Computed values

## Ba2Pd4AuBi3 (P-4m2)
r2SCAN+rVV10 results
mean net atomic charge of Ba from Bader analysis: 1.31 e
mean net atomic charge of Pd from Bader analysis: -0.53 e
mean net atomic charge of Au from Bader analysis: -0.51 e
mean net atomic charge of Bi from Bader analysis: 0.00 e

## Nd2Ni2Al (Immm)
DFT-r2SCAN results
mean net atomic charge of Nd from Bader analysis: 1.21 e
mean net atomic charge of Ni from Bader analysis: -1.35 e
mean net atomic charge of Al from Bader analysis: 0.28 e

## ScIr3B3 (P63/m)
DFT-r2SCAN results
mean net atomic charge of Sc from Bader analysis: 1.70 e
mean net atomic charge of Ir from Bader analysis: -0.77 e
mean net atomic charge of B from Bader analysis: 0.20 e

## NbMnNi (Imma)
DFT-r2SCAN results
mean net atomic charge of Nb from Bader analysis: 0.78 e
mean net atomic charge of Mn from Bader analysis: -0.01 e
mean net atomic charge of Ni from Bader analysis: -0.77 e

## GdYPt4Sn2 (P-6m2)
DFT-r2SCAN results
mean net atomic charge of Gd from Bader analysis: 1.71 e
mean net atomic charge of Y from Bader analysis: 1.84 e
mean net atomic charge of Pt from Bader analysis: -1.20 e
mean net atomic charge of Sn from Bader analysis: 0.62 e

## HfNb5Mo6 (Immm)
DFT-r2SCAN results
mean net atomic charge of Hf from Bader analysis: 1.09 e
mean net atomic charge of Nb from Bader analysis: 0.55 e
mean net atomic charge of Mo from Bader analysis: -0.64 e

## NaBiHgF6 (P3)
DFT-r2SCAN results
mean net atomic charge of Na from Bader analysis: 0.91 e
mean net atomic charge of Bi from Bader analysis: 2.28 e
mean net atomic charge of Hg from Bader analysis: 1.38 e
mean net atomic charge of F from Bader analysis: -0.76 e

## Zr2CuAu (Pmma)
DFT-r2SCAN results
mean net atomic charge of Cu from Bader analysis: -0.59 e
mean net atomic charge of Au from Bader analysis: -1.22 e

## Pd8Bi2Se (C2/m)
DFT-r2SCAN results
mean net atomic charge of Pd from Bader analysis: -0.14 e
mean net atomic charge of Bi from Bader analysis: 0.60 e
mean net atomic charge of Se from Bader analysis: -0.08 e

## Pd7AlP2Te2 (I4/mmm)
DFT-r2SCAN results
mean net atomic charge of Pd from Bader analysis: -0.29 e
mean net atomic charge of Al from Bader analysis: 1.66 e
mean net atomic charge of P from Bader analysis: 0.07 e
mean net atomic charge of Te from Bader analysis: 0.12 e

## Hf2Nb3Ge4 (P21/c)
DFT-r2SCAN results
mean net atomic charge of Hf from Bader analysis: 1.45 e
mean net atomic charge of Nb from Bader analysis: 0.79 e
mean net atomic charge of Ge from Bader analysis: -1.32 e

## Sm3Ru2Ge2 (Pbcm)
DFT-r2SCAN results
mean net atomic charge of Sm from Bader analysis: 1.38 e
mean net atomic charge of Ru from Bader analysis: -1.14 e
mean net atomic charge of Ge from Bader analysis: -0.93 e

## Mn2Fe (Cmcm)
DFT-r2SCAN results
mean net atomic charge of Mn from Bader analysis: 0.11 e
mean net atomic charge of Fe from Bader analysis: -0.22 e

## MnCuAu2 (Fm-3m)
DFT-r2SCAN results
mean net atomic charge of Mn from Bader analysis: 1.05 e
mean net atomic charge of Cu from Bader analysis: 0.30 e
mean net atomic charge of Au from Bader analysis: -0.67 e

## Sc4Ta2C3S3 (C2/c)
DFT-r2SCAN results
mean net atomic charge of Sc from Bader analysis: 1.69 e
mean net atomic charge of Ta from Bader analysis: 1.80 e
mean net atomic charge of C from Bader analysis: -2.09 e
mean net atomic charge of S from Bader analysis: -1.37 e

## C8H18Cl2N2O2Zn (P-1)
r2SCAN+rVV10 results
mean net atomic charge of N from Bader analysis: -1.13 e
mean net atomic charge of H from Bader analysis: 0.09 e
mean net atomic charge of Zn from Bader analysis: 1.16 e
mean net atomic charge of C from Bader analysis: 0.39 e
mean net atomic charge of O from Bader analysis: -1.12 e
mean net atomic charge of Cl from Bader analysis: -0.70 e